Computed values

With PET-OMat-S (machine-learned potential), we obtain for wurtzite GaN (space group P63mc) (+2% biaxial strain in the (0001) plane) an energy difference ΔE with respect to the unstrained lattice of 11.69 meV per atom and an average in-plane stress (tensile positive) of 7.545 GPa.
Calculations on TiN (same cell size and shape as InN) with PET-OMAD-S (machine-learned potential) yield a G_VRH of 59.33 GPa, a Young's modulus (Voigt–Reuss–Hill average) of 132.9 GPa, a C11 of 79.79 GPa, a C12 of 47.51 GPa, a C44 of 130.3 GPa and a Poisson's ratio νH in the Hill approximation of 0.120. Experiment gives unstrained TiN (NaCl type, Fm-3m) a Young's modulus of 390 GPa. Experiment gives unstrained TiN (cubic, Fm-3m) a shear modulus of 192 GPa and a Poisson's ratio of 0.19.
With DFT-LDA, we obtain for MnAl (space group #221) a total magnetic moment per atom of 0.87 μ_B/atom.
With DFT (r2SCAN), we obtain for In₄Sb₃P (space group #215) a formation enthalpy of -0.24 eV per atom.
Calculations on BiMnO₃ (space group #99) with DFT (PBEsol) yield an atomic volume of 11.9 Å³/atom.
Calculations on SnSb₇ (space group #160) (+1% uniaxial strain parallel to [11-20]) with SevenNet-0 (machine-learned potential) yield an energy difference ΔE with respect to the unstrained lattice of 0.395 meV per atom and a tension-positive uniaxial stress of 0.405 GPa.
Calculations on Pb₂TeS (space group #123) with mBJ yield a calculated electronic band gap of 0.68 eV.
Calculations on In₃GaO₆ (space group #146) (+2.4% uniaxial strain parallel to [0001]) with r2SCAN+D3(BJ) yield a calculated direct band gap of 1.775 eV.
With DFT-LDA, we obtain for AlMo (space group Cmmm) (on the lattice of TiMo) (remark: doubtful) a DOS within ~0.2 eV of EF of 0.670 states/eV per atom.
Calculations on LuSiGeNbO₈ (space group #119) (P = 8 GPa) with DFT (PBE) yield a (V − V0)/V0 of -3.785 %.
Calculations on RuCo2Cu (space group Cm) with SevenNet-0 (machine-learned potential) (remark: without LO-TO splitting) yield a top zone-centre optical mode of 258 cm^-1.
With MS2, we obtain for rock-salt CdTe (space group Fm-3m) (remark: doubtful: it includes the strain energy of another functional's geometry) a ΔE relative to the WZ phase of 129.5 meV per atom.
With DFT (PBE), we obtain for PbF₂ (space group #225) (+2.4% biaxial strain in (001), no Poisson relaxation) (remark: doubtful) a mh* (harmonic average over directions) of 5.112 m_e.
Calculations on SrCaNCl (space group #160) (under biaxial strain of +2.4% in the (0001) plane) with DFT (PBE) yield a lowest optical phonon frequency at Γ (imaginary shown as negative) of 101.8 cm^-1 and an average ε∞ of 4.652.
Calculations on Ca2YTaF12 (space group C222) with DFT-LDA yield a calculated electronic band gap of 4.44 eV.
With DFT-LDA, we obtain for SrPbRu₂O₆ (space group #121) (remark: doubtful) an atomic volume of 11.8 Å³/atom.
Calculations on Ta₃W₂Al₅ (space group #123) with DFT (PBE) yield a DOS within ~0.2 eV of EF of 0.566 states/eV per atom.
Calculations on Ga₂AsSb (space group #115) (P = 3 GPa) with DFT (PBEsol) yield a DOS within ~0.2 eV of EF of 0.381 states/eV per atom.
Calculations on Ce₃ZrO₈ (space group #12) with DFT (PBEsol) (remark: without LO-TO splitting) yield a top zone-centre optical mode of 576 cm^-1.
With DFT (PBEsol), we obtain for LaPd₂As₂ (space group #139) (same cell size and shape as SrPd₂As₂) a DOS within ~0.2 eV of EF of 0.344 states/eV per atom.
Calculations on In₂TeP (space group #166) with SevenNet-0 (machine-learned potential) yield a formation enthalpy of -0.15 eV per atom.
With SCAN, we obtain for Li₂CdSiO₄ (space group #20) (+1.5% uniaxial strain parallel to [001]) a CBM effective mass of 0.48 m_e.
With PBE+D3(BJ), we obtain for LuNbP2I2 (space group Pm) (+4.5% biaxial strain in the (100) plane) a calculated direct band gap of 1.093 eV.
With HSE06@PBE, we obtain for CsHClF (space group #46) (under biaxial strain of -1.5% in the (010) plane) a calculated direct band gap of 6.676 eV.
With DFT (PBEsol), we obtain for AgInAsCl (space group #156) (+2% biaxial strain in (0001), no Poisson relaxation) a lowest optical phonon frequency at Γ (imaginary shown as negative) of 22.35 cm^-1.
Calculations on BaFCl (space group #129) (under biaxial strain of -1.5% in the (100) plane) with DFT (PBEsol) yield a lowest optical phonon frequency at Γ (imaginary shown as negative) of 81.22 cm^-1, an average ε∞ of 3.102 and a directionally averaged long-wavelength refractive index of 1.761. As measured, unstrained BaFCl (tetragonal, P4/nmm) has a refractive index of 1.64 (at 589 nm).
Calculations on AuAgMg2 (space group Fm-3m) with DFT (PBEsol) yield a DOS within ~0.2 eV of EF of 0.266 states/eV per atom, a Fermi-surface average of vF of 12.77 10⁵ m/s, a G_VRH of 32.93 GPa, a Young's modulus (Voigt–Reuss–Hill average) of 87.44 GPa, a C11 of 102.3 GPa and a C12 of 75.55 GPa.
Calculations on GeSi₅ (space group #44) (+3% uniaxial strain parallel to [001]) with DFT (PBEsol) yield a maximum distance from Ge to its first-shell neighbors of 2.420 Å and a mean lateral strain ε_lat of -0.799 %.
Calculations on Li2InFeO4 (space group I-4m2) (+1.2% shear strain between [100] and [001]) with DFT-LDA yield a DOS within ~0.2 eV of EF of 0.561 states/eV per atom, a spin polarisation near the Fermi level of -74.78 %, a highest spin moment of any atom of 2.393 Bohr magnetons, an energy difference ΔE with respect to the unstrained lattice of 0.303 meV per atom and a τ_shear of 0.870 GPa.
With DFT-LDA, we obtain for Tl2VCS (space group P-6m2) (spins ferromagnetic) an atomic volume of 18.7 Å³/atom.
Calculations on InSc₃O₆ (space group #146) with SevenNet-l3i5+D3(BJ) (machine-learned potential) yield a lowest optical phonon frequency at Γ (imaginary shown as negative) of 157.5 cm^-1.
Calculations on cubic SrTiO₃ (+2% uniaxial strain parallel to [001]) with PET-OMAD-S (machine-learned potential) yield a lowest optical phonon frequency at Γ (imaginary shown as negative) of -172.3 cm^-1.